Simulation summary

Task: estimate the ωB97X-D3(BJ) result for the gas-phase reaction Al(CH3CH(CH3)O)(CH3)2 + B(OH)(OSiH3)2 → Al(OB(OSiH3)2)(CH3)2 + CH3CH(CH3)OH (second reactant: a molecular model of boron's hydroxyl; surface modeled: silica) (remark: the new group bends back onto the metal, which a surface may not allow).
Answer: Mayer bond order of the new Al-O bond in the first product 0.82